formula	symmetry	case	method	remark	result
Au4Ag	R-3m	(10-11) surface, 10.1 Å film	PBE	-	average nearest-neighbor distance 2.854 Å; slab thickness between the outermost nuclei 9.207 Å; closest atom–atom distance 2.835 Å
hafnium dioxide	No. 137	(100) slab, t_film = 8.8 Å	LDA	-	average nearest-neighbor distance 2.034 Å; slab thickness between the outermost nuclei 7.193 Å; closest atom–atom distance 1.989 Å
HfSiC2	No. 156	(11-20) slab, t_film = 8.3 Å	PBEsol	-	average nearest-neighbor distance 1.939 Å; slab thickness between the outermost nuclei 7.092 Å; closest atom–atom distance 1.784 Å
Ge4H	-	sheet, outermost H replaced by Cl	PBE	-	average nearest-neighbor distance 2.365 Å; thickness t measured between outermost atomic centres 15.11 Å; first-neighbor distance from a substitutional site to the film's host atoms 2.178 Å
ZnAuLa2	No. 123	(110) slab, t_film = 10.7 Å	PBE	-	average nearest-neighbor distance 3.134 Å; slab thickness between the outermost nuclei 8.030 Å; closest atom–atom distance 3.086 Å
2H-SnS2	P-3m1	sheet, 4 layers	PBE+D3(BJ)	-	average nearest-neighbor distance 2.583 Å; thickness t measured between outermost atomic centres 20.43 Å; average interlayer spacing 5.822 Å
löllingite (iron diarsenide)	-	(010) slab, t_film = 12.0 Å	PBE	doubtful	average nearest-neighbor distance 2.333 Å; slab thickness between the outermost nuclei 10.80 Å; closest atom–atom distance 2.251 Å
Na4SnS4	P-421c	(001) surface, 6.9 Å film	PBEsol	-	average nearest-neighbor distance 2.570 Å; slab thickness between the outermost nuclei 6.042 Å; closest atom–atom distance 2.383 Å
wurtzite indium(III) nitride	No. 186	(11-20) slab, t_film = 7.1 Å	PBE	-	average nearest-neighbor distance 2.123 Å; slab thickness between the outermost nuclei 5.465 Å; closest atom–atom distance 2.086 Å
VLaN2F2	No. 74	(110) slab, t_film = 10.7 Å	PBEsol	-	average nearest-neighbor distance 1.873 Å; slab thickness between the outermost nuclei 10.18 Å; closest atom–atom distance 1.637 Å
NiSi2	Fm-3m	(110) surface, 7.6 Å film	PBEsol	-	average nearest-neighbor distance 2.311 Å; slab thickness between the outermost nuclei 5.692 Å; closest atom–atom distance 2.272 Å
TeSe	No. 5	(100) slab, t_film = 5.6 Å	PBEsol	-	average nearest-neighbor distance 2.771 Å; slab thickness between the outermost nuclei 3.347 Å; closest atom–atom distance 2.679 Å
Nb2PdS3Se3	No. 8	sheet, 1 ML	r2SCAN+D3(BJ)	-	average nearest-neighbor distance 2.441 Å; thickness t measured between outermost atomic centres 3.522 Å; length of lattice vector a 3.323 Å; unit-cell edge length b 18.58 Å
PbSnSe2Te	R3m	sheet, 1 layer	rVV10	-	average nearest-neighbor distance 2.901 Å; thickness t measured between outermost atomic centres 7.301 Å; length of lattice vector a 4.167 Å
Fe2GeSi	No. 4	(100) slab, t_film = 9.1 Å	PBE	-	average nearest-neighbor distance 2.356 Å; slab thickness between the outermost nuclei 8.049 Å; closest atom–atom distance 2.324 Å
AlCo2Nb	No. 123	(110) slab, t_film = 7.9 Å	PBE	-	average nearest-neighbor distance 2.500 Å; slab thickness between the outermost nuclei 6.222 Å; closest atom–atom distance 2.437 Å
ZnHgSeTe	No. 160	(11-20) slab, t_film = 6.6 Å	PBE	-	average nearest-neighbor distance 2.571 Å; slab thickness between the outermost nuclei 5.108 Å; closest atom–atom distance 2.456 Å
NiRuSi4	No. 123	(101) slab, t_film = 9.6 Å	PBE	-	average nearest-neighbor distance 2.350 Å; slab thickness between the outermost nuclei 7.765 Å; closest atom–atom distance 2.296 Å
AlZr2N MAX phase	-	(10-10) slab, t_film = 8.5 Å	PBE	-	average nearest-neighbor distance 2.375 Å; slab thickness between the outermost nuclei 7.103 Å; closest atom–atom distance 2.199 Å
B31 nickel monosilicide	-	(100) slab, t_film = 10.3 Å	PBE	-	average nearest-neighbor distance 2.285 Å; slab thickness between the outermost nuclei 9.342 Å; closest atom–atom distance 2.246 Å
NiCoFeMn	No. 25	(110) slab, t_film = 4.0 Å	PBEsol	doubtful	average nearest-neighbor distance 2.316 Å; slab thickness between the outermost nuclei 2.903 Å; closest atom–atom distance 2.247 Å
wurtzite AlP	P63mc	(10-10) surface, 13.4 Å film	r2SCAN	-	average nearest-neighbor distance 2.328 Å; slab thickness between the outermost nuclei 11.50 Å; closest atom–atom distance 2.241 Å
O3-type sodium thiochromite	-	(11-20) slab, t_film = 7.1 Å	r2SCAN	-	average nearest-neighbor distance 2.435 Å; slab thickness between the outermost nuclei 5.614 Å; closest atom–atom distance 2.280 Å
tantalum monophosphide	No. 109	(110) slab, t_film = 8.3 Å	r2SCAN	-	average nearest-neighbor distance 2.471 Å; slab thickness between the outermost nuclei 7.319 Å; closest atom–atom distance 2.368 Å